First-principles data

With DFT-r2SCAN, we obtain for diffusion of the B_Al-V_Al complex in AlN (path: the lowest for long-range travel within one plane, charge -3) (remark: a rival form or path lies close; not checked against measurements) a diffusion barrier at -1.5% volume change under isotropic (hydrostatic) strain of 1.988 eV, a diffusion barrier at +1.5% volume change under isotropic (hydrostatic) strain of 1.959 eV, a diffusion barrier at -2% equibiaxial strain in the (001) plane of 1.897 eV, an E_m under [100] uniaxial stress at -1% strain (most favourable orientation) of 1.965 eV and an E_m under [100] uniaxial stress at +1% strain (most favourable orientation) of 1.972 eV.
Calculations on interstitial H (Hᵢ) diffusion in α-Al₂O₃ (path: the lowest for long-range travel, charge +1) with DFT-r2SCAN (remark: not checked against measurements) yield a diffusion barrier at -1.5% volume change under isotropic (hydrostatic) strain of 0.893 eV, a diffusion barrier at +1.5% volume change under isotropic (hydrostatic) strain of 0.867 eV, a diffusion barrier at -2% equibiaxial strain in the (001) plane of 0.861 eV, a diffusion barrier at +2% equibiaxial strain in the (001) plane of 0.895 eV, an E_m under [100] uniaxial stress at -1% strain (most favourable orientation) of 0.855 eV and an E_m under [100] uniaxial stress at +1% strain (most favourable orientation) of 0.892 eV.
Calculations on interstitial P (Pᵢ) diffusion in Ge (path: the lowest for long-range travel, charge +1) with DFT-r2SCAN (remark: a rival form or path lies close; this method missed its lab check) yield a diffusion barrier at -1.5% volume change under isotropic (hydrostatic) strain of 0.368 eV, a diffusion barrier at +1.5% volume change under isotropic (hydrostatic) strain of 0.404 eV, a diffusion barrier with -2% equibiaxial strain applied in the (001) plane (most favourable orientation) of 0.481 eV, a diffusion barrier with +2% equibiaxial strain applied in the (001) plane (most favourable orientation) of 0.495 eV, an E_m under [110] uniaxial stress at -1% strain (most favourable orientation) of 0.382 eV and an E_m under [110] uniaxial stress at +1% strain (most favourable orientation) of 0.378 eV.
Calculations on diffusion of the Ga_Ta-V_Ta complex in theta-TaN (path: the lowest for long-range travel within one plane) with DFT-PBEsol (remark: a rival form or path lies close; a doubtful electronic state; not checked against measurements) yield a diffusion barrier at -1.5% volume change under isotropic (hydrostatic) strain of 3.229 eV, a diffusion barrier at +1.5% volume change under isotropic (hydrostatic) strain of 2.975 eV, a diffusion barrier at -2% equibiaxial strain in the (001) plane of 3.268 eV, a diffusion barrier at +2% equibiaxial strain in the (001) plane of 2.861 eV, an E_m under [100] uniaxial stress at -1% strain (most favourable orientation) of 3.114 eV and an E_m under [100] uniaxial stress at +1% strain (most favourable orientation) of 3.061 eV.
Calculations on interstitial H (Hᵢ) diffusion in alpha-Ti [P6₃/mmc] (path: the lowest for long-range travel) with DFT-PBEsol (remark: a rival form or path lies close; this method missed its lab check) yield a diffusion barrier at -1.5% volume change under isotropic (hydrostatic) strain of 0.550 eV, a diffusion barrier at +1.5% volume change under isotropic (hydrostatic) strain of 0.509 eV, a diffusion barrier at -2% equibiaxial strain in the (001) plane of 0.533 eV, a diffusion barrier at +2% equibiaxial strain in the (001) plane of 0.527 eV, an E_m under [100] uniaxial stress at -1% strain (most favourable orientation) of 0.504 eV and an E_m under [100] uniaxial stress at +1% strain (most favourable orientation) of 0.502 eV.
With DFT-r2SCAN, we obtain for interstitial Au (Auᵢ) diffusion in GaN (path: the lowest for long-range travel within one plane, charge +1) (remark: a rival form or path lies close; not checked against measurements) a diffusion barrier at -1.5% volume change under isotropic (hydrostatic) strain of 1.051 eV, a diffusion barrier at +1.5% volume change under isotropic (hydrostatic) strain of 1.005 eV, a diffusion barrier at -2% equibiaxial strain in the (001) plane of 1.433 eV, a diffusion barrier at +2% equibiaxial strain in the (001) plane of 0.754 eV, an E_m under [100] uniaxial stress at -1% strain (most favourable orientation) of 1.044 eV and an E_m under [100] uniaxial stress at +1% strain (most favourable orientation) of 0.962 eV.
Calculations on diffusion of the N_P-V_P complex in InP (path: the lowest for long-range travel, charge +1) with DFT-r2SCAN (remark: a rival form or path lies close; this method missed its lab check) yield a diffusion barrier at -1.5% volume change under isotropic (hydrostatic) strain of 2.588 eV, a diffusion barrier at +1.5% volume change under isotropic (hydrostatic) strain of 2.459 eV, a diffusion barrier with -2% equibiaxial strain applied in the (001) plane (most favourable orientation) of 2.591 eV, a diffusion barrier with +2% equibiaxial strain applied in the (001) plane (most favourable orientation) of 2.509 eV, an E_m under [110] uniaxial stress at -1% strain (most favourable orientation) of 2.542 eV and an E_m under [110] uniaxial stress at +1% strain (most favourable orientation) of 2.473 eV.
Calculations on Ru migration by the vacancy mechanism in Rh [Fm-3m] (path: the lowest for long-range travel, on Rh's site, paired with a vacancy of Rh) with DFT-PBEsol (remark: a rival form or path lies close; a doubtful electronic state; this method missed its lab check) yield a diffusion barrier at -1.5% volume change under isotropic (hydrostatic) strain of 2.438 eV, a diffusion barrier with -2% equibiaxial strain applied in the (111) plane (most favourable orientation) of 2.437 eV and an E_m under [100] uniaxial stress at -1% strain (most favourable orientation) of 2.321 eV.
Calculations on interstitial Zr (Zrᵢ) diffusion in zincblende BN (path: the lowest for long-range travel, charge +2) with DFT-r2SCAN (remark: not checked against measurements) yield a diffusion barrier at -1.5% volume change under isotropic (hydrostatic) strain of 3.670 eV, a diffusion barrier at +1.5% volume change under isotropic (hydrostatic) strain of 3.782 eV, a diffusion barrier with -2% equibiaxial strain applied in the (001) plane (most favourable orientation) of 4.030 eV, a diffusion barrier with +2% equibiaxial strain applied in the (001) plane (most favourable orientation) of 3.936 eV, an E_m under [110] uniaxial stress at -1% strain (most favourable orientation) of 3.852 eV and an E_m under [110] uniaxial stress at +1% strain (most favourable orientation) of 3.710 eV.
Calculations on interstitial He (Heᵢ) diffusion in diamond (C) (path: the lowest for long-range travel, charge 0) with DFT-r2SCAN (remark: this method missed its lab check) yield a diffusion barrier at -1.5% volume change under isotropic (hydrostatic) strain of 2.309 eV, a diffusion barrier at +1.5% volume change under isotropic (hydrostatic) strain of 2.219 eV, a diffusion barrier with -2% equibiaxial strain applied in the (001) plane (most favourable orientation) of 2.364 eV, a diffusion barrier with +2% equibiaxial strain applied in the (001) plane (most favourable orientation) of 2.150 eV, an E_m under [110] uniaxial stress at -1% strain (most favourable orientation) of 2.206 eV and an E_m under [110] uniaxial stress at +1% strain (most favourable orientation) of 2.155 eV.
With DFT-r2SCAN, we obtain for interstitial P (Pᵢ) diffusion in cubic BAs [F4̄3m] (path: the lowest for long-range travel, charge -1) (remark: a rival form or path lies close; not checked against measurements) a diffusion barrier at -1.5% volume change under isotropic (hydrostatic) strain of 1.600 eV, a diffusion barrier at +1.5% volume change under isotropic (hydrostatic) strain of 1.560 eV, a diffusion barrier with -2% equibiaxial strain applied in the (001) plane (most favourable orientation) of 2.030 eV, a diffusion barrier with +2% equibiaxial strain applied in the (001) plane (most favourable orientation) of 1.740 eV, an E_m under [110] uniaxial stress at -1% strain (most favourable orientation) of 1.580 eV and an E_m under [110] uniaxial stress at +1% strain (most favourable orientation) of 1.491 eV.
Calculations on Ta migration by the interstitial mechanism in diamond cubic Si [Fd-3m] (path: the lowest for long-range travel, charge 0) with DFT-r2SCAN (remark: a change of spin could lower the barrier; this method missed its lab check) yield a diffusion barrier at -1.5% volume change under isotropic (hydrostatic) strain of 2.665 eV, a diffusion barrier at +1.5% volume change under isotropic (hydrostatic) strain of 2.408 eV, a diffusion barrier with +2% equibiaxial strain applied in the (001) plane (most favourable orientation) of 2.205 eV, an E_m under [110] uniaxial stress at -1% strain (most favourable orientation) of 2.542 eV and an E_m under [110] uniaxial stress at +1% strain (most favourable orientation) of 2.447 eV.